Calculated properties

Task: estimate the PBEsol on r2SCAN geometries result for interstitial gold diffusion in AlTa₂C (P6₃/mmc) (remark: not checked against measurements).
Answer: migration barrier within the (001) plane 0.39 eV, upper bound on the migration barrier for three-dimensional diffusion 11.57 eV and highest saddle-point energy along the Au diffusion path relative to bulk Au 1.59 eV

Q: What does HISS give for nitrogen vacancy near the Si₃N₄/GaN(11̄00) interface (1.6 Å into the GaN from interface 2, at a site bonded to 4 Ga) (remark: one site in one model; one charge is only metastable; a charge may be bound only by the small cell; the same calculation in HSE06 missed its lab check)?
A: The -2/-3 trap level above the GaN valence band edge is 4.37 eV.

Task: estimate the GGA-PBEsol result for the band of the antisymmetric Hf-Cl stretch of Cl bonded to Hf (one mode per cell) at the reacting site after the step Ga-O-H* + HfCl4 → Ga-O-HfCl3* + HCl (earlier: GaMe3 binds at O-H and loses Me as CH4, then H2O replaces the grafted group's Me with OH, releasing CH4 (twice)) on α-cristobalite SiO2(101) with 4.9 single silanols per nm² (1.6 nm² cell) (remark: not checked against measurements; another conformer than in r2SCAN+rVV10; the product may have lower forms; less sure, as it couples to atoms that were held).
Answer: integrated IR absorption intensity per cell, polarised along the surface normal 6.5 km/mol

Task: estimate the optB88-vdW on rev-vdW-DF2 geometries result for an ordered monolayer of the carboxylic acid C9H18O2 (R-COOH → RCOO* + H*, R = octyl, H* on a surface anion) on pristine AlN(101̄0) (4.32 molecules per nm², 2 per cell) (remark: this kind of calculation missed its lab check; such changes were mostly too negative).
Answer: coating-induced vacuum level shift without band bending -0.53 eV

Q: What does rev-vdW-DF2 give for the reaction Mo(PhEt)2* → Mo(PhEt)* + PhEt* on Mo(321) precovered with 9.0 NH per nm² (1.67 nm² cell, PhEt: ethylbenzene) (remark: this method missed its lab check on clean surfaces' barriers; the saddle has no imaginary mode on a rigid slab; the layer rearranges into a higher form than its reference, and a lower one may exist; the search may have missed a lower arrangement of the layer; getting through the layer probably has a higher barrier)?
A: The activation energy (Ea) relative to the adsorbed reactant state is 0.10 eV and the apparent activation energy relative to the gas-phase reactant is -0.60 eV.

Task: estimate the ωB97M-V/C-PCM//B3LYP-D4 with no outer waters and a literature proton hydration energy result for [Mn(C₂O₄)(H₂O)₄] = [Mn(C₂O₄)(OH)(H₂O)₃]⁻ + H⁺ in aqueous solution (ligand, in any protonation state: oxalate) (remark: the same calculation in ωB97M-V/SMD missed its lab check).
Answer: acid ionization constant (pK_a) at 25 °C 12.1

Task: estimate the transition-state theory on r2SCAN+rVV10 with rev-vdW-DF2's prefactor result for a single S adatom on bare Ti-terminated TiN(111) (remark: this method missed its lab check on barriers; the program warned about an electronic state; the slab's magnetism may be an artefact).
Answer: per-path rate constant for hopping in the lowest-barrier direction at 25 °C 4e+07 s⁻¹, per-path rate constant for hopping in the lowest-barrier direction at 100 °C 3.6e+08 s⁻¹, per-path rate constant for hopping in the lowest-barrier direction at 250 °C 4.4e+09 s⁻¹ and per-path rate constant for hopping in the lowest-barrier direction at 400 °C 1.8e+10 s⁻¹

Q: What does r2SCAN-D4/SMD//B3LYP-D4 give for acidic Si–C hydrolysis (cluster: Si(OH)₃-CH₃, model for: low-k SiCOH, etchant: aq. H₃O⁺) (1 further explicit water, etchant at 1 mol/L, an alternative to the lowest path found, direct path with no adduct) (remark: this method missed its lab check; with so few waters the barrier may be far off)?
A: The Gibbs energy of activation at 25 °C taken as the largest increase from the reactants or any preceding minimum is 158.8 kJ/mol.

Q: What does GGA-PBEsol give for the band of the symmetric C-H stretch of CH3 bonded to N (one mode per cell) at the reacting site after the step O-H* + Hf(NMe2)4 → O-Hf(NMe2)3* + HNMe2 on hydroxylated MgO(111) with 13.1 bridging OH groups per nm² (0.9 nm² cell) (remark: the product may have lower forms)?
A: The average interatomic distance in the bonds that stretch is 1.114 Å.

Q: What does ωB97X-D3(BJ) give for gaseous SiCl3(hfac) (name: trichloro(hexafluoroacetylacetonato)silane)?
A: The shortest central atom–ligand distance d(Si–Cl) is 2.003 Å, the longest Si–Cl distance from the central atom to a ligand is 2.018 Å, the shortest central atom–ligand distance d(Si–O) is 1.644 Å, the longest Si–O distance from the central atom to a ligand is 3.111 Å, the smallest angle subtended at silicon by two bonded chlorine atoms is 109 deg and the largest Cl–Si–Cl bond angle is 113 deg.

Q: What does r2SCAN+rVV10 give for a free-standing ZrO₂ slab (parent phase: monoclinic P21/c, orientation: (001), cation layers: 6) (2×1 cell, bare, doped with 2 Sc for Zr and 1 O vacancy per 54 Å² cell, dopants in the outermost cation layer) (remark: not checked against measurements)?
A: The Sc dopant solution energy vs. bixbyite Sc₂O₃ taken in and monoclinic ZrO₂ expelled is -0.039 eV per Sc and the change in E_vac(dopant side) − E_vac(far side) due to doping is -0.73 eV.

Q: What does r2SCAN ΔSCF on r2SCAN+rVV10 geometries give for a Si atom (in SiH2; bonded to 2 H, and to 3 Cu of the surface) of the adsorbed product of the step SiH3* → SiH2* + H* (earlier: SiH4 dissociates at its bond to H) on clean (111) surface of copper (coverage 1.14 per nm²) (remark: not checked against measurements; the product may have lower forms)?
A: The EB(Si 2p3/2) + Φ(adsorbate-free surface) − EB(Si 2p3/2 of Si bonded to 4 H in gas-phase SiH₄) is -3.09 eV, the Si 2p3/2 binding-energy shift excluding final-state relaxation, with the pre-adsorption surface work function added (reference: Si bonded to 4 H in gas-phase SiH₄) is 1.12 eV and the final-state (FS) term of the Si 2p3/2 CLS (ref. Si bound to 4 H in SiH₄ gas, adsorbate-free surface WF added) is -4.21 eV.

Task: estimate the r²SCAN result for a Zn atom (bonded to 4 O; 3.72 Å from the defect) at interstitial H (charge -1; as a hydroxyl; nearest metals Zn at 2.3 Å, Zn at 2.5 Å, Ga at 2.6 Å, Ga at 2.6 Å and Zn at 2.7 Å) in amorphous multicomponent oxide with In, Ga and Zn cations in a mole ratio of 1:3:6 (remark: not checked against measurements; a learned potential made the glass; it may ionize in a larger cell; metals trap two of the electrons, and in HSE06 such forms are almost never as stable as charge +1; without the cell's charged background, about 0.2 eV higher per unit of positive charge; with the core hole its sign may differ).
Answer: Zn 1s binding energy shift in the initial-state approximation, relative to the Zn mean in the pristine film 0.16 eV and Zn 1s binding energy shift without final-state effects, relative to the same atom in the absence of the defect 0.05 eV

Q: What does harmonic transition-state theory on RPBE//rev-vdW-DF2 give for RuF₃(ads) → RuF₂(ads) + F(ads) on RuAl(110) with mixed Al/Ru termination (remark: further bonds break past the saddle)?
A: The lg(k_fwd/s⁻¹) at 200 °C is 8.8, the lg(k_fwd/s⁻¹) at 300 °C is 9.7, the lg(k_fwd/s⁻¹) at 400 °C is 10.4 and the log10(k_rev/s⁻¹) at 300 °C, per site at unit coverages is 8.9.

Task: estimate the HSE06 on r2SCAN geometries result for a Ga atom (bonded to 4 O; 3.60 Å from the defect) at an O vacancy holding one H (charge +1; as H on metal; the missing O was bonded to 2 Ga and 1 Zn; nearest metals Ga at 1.8 Å, Zn at 2.0 Å, Ga at 3.1 Å, Ga at 3.5 Å and Zn at 3.6 Å) in amorphous ternary oxide containing gallium and zinc in a mole ratio of 1 to 1 (remark: such values missed their lab check; a learned potential made the glass).
Answer: ⁷¹Ga quadrupolar coupling constant C_Q 27.2 MHz

Task: estimate the optB88-vdW//rev-vdW-DF2 result for Rh(EtCp) adsorbed on Rh(100) (remark: the same calculation in rev-vdW-DF2 missed its lab check).
Answer: energy of formation from Rh(s), CH₄(g) and H₂(g) 5.24 eV

Task: estimate the r2SCAN on HSE06 geometries result for Hg(Zr) in m-zirconia (charge -1, spin 1/2, about C1 symmetry, nucleus: Hg with 6 O at 2.12 to 2.43 Å, part of the defect, 2.2 Å from the atom with the most spin) (remark: this charge is never the stable one).
Answer: integrated spin magnetization in the atom's Voronoi volume 0.196 electrons

Task: estimate the HSE06 on r2SCAN geometries result for an O atom (bonded to 4 In at 2.05 to 2.57 Å) in non-crystalline In₂O₃ (defect-free, quenched sample 6) (remark: such values missed their lab check; a learned potential made the glass).
Answer: NQCC C_Q for ¹⁷O 3.29 MHz

Q: What does LAK on r2SCAN geometries give for an O atom (bonded to 4 In; to 3 In without the defect; 3.98 Å from the defect) at an O vacancy with one H 3.6 Å away (charge -1; as H on metal; the missing O was bonded to 3 In and 1 Zn; the metals nearest to the vacant site are In at 1.7 Å, In at 2.0 Å, In at 2.3 Å, In at 3.5 Å and In at 3.9 Å) in amorphous In-Ga-Zn oxide (In:Ga:Zn = 10:1:1) (remark: such values missed their lab check; a learned potential made the glass; it may ionize in a larger cell; metals trap two of the electrons, and in HSE06 such forms are almost never as stable as charge +1)?
A: The NQCC C_Q for ¹⁷O is 2.15 MHz.

Q: What does rev-vdW-DF2 on r2SCAN+rVV10 geometries give for the reaction Si-F + H2S → Si-SH + HF of one molecule with one Si-F bond in FSG dielectric (SiOF) with [F] = 7 at.% (Si₃₆F₈O₆₈) (mean over 3 typical bonds) (remark: the same calculation in r2SCAN+rVV10 missed its lab check on reaction energies; the glass is a bond-switching model)?
A: The final-state energy relative to the free reactant molecule and pristine glass (by-product in the gas phase, negative if exoergic) is 0.92 eV.

Q: What does r²SCAN give for C on O's site next to Ga on Hf's site in HfZrO4 (Pc) (polar orthorhombic phase, Hf and Zr in alternate (001) planes, charge +1, at a 4-fold site of O, C1 symmetry)?
A: The ⟨d(C–O)⟩ over 2 O neighbors of the defect C is 1.476 Å and the net spin magnetic moment is 0 μ_B.

Q: What does ωB97X-D3(BJ) give for the activated complex of the gas-phase ligand exchange Ga(C₂H₅)₃ + SiH₃N(CH₃)₂ → Ga(N(CH₃)₂)(C₂H₅)₂ + SiH₃CH₂CH₃ (singlet path)?
A: The length of the developing silicon–carbon bond is 2.23 Å and the MBO of the forming Si–C bond is 0.57.

Task: estimate the r²SCAN result for a Ga vacancy with added 3 H near the interface of Al2O3 on GaN(0001) (3.4 Å into the GaN from interface 1, the Ga face, (0001), of GaN against Al2O3) (remark: one site in one model; shallow levels aren't counted; includes a wider rearrangement of the stack).
Answer: stable charge state for EF from EV to EC in GaN 0.00 e

Q: What does RPBE//r2SCAN+rVV10 give for the reaction AlCl3* + PEt3(g) → AlCl3(PEt3)* at a top Al atom (originally bonded to 3 O) on α-Al₂O₃ (0001), clean surface (1.37 nm² cell) (remark: not checked against measurements; a state may be metastable)?
A: The ligand-uptake reaction energy is 2.01 eV.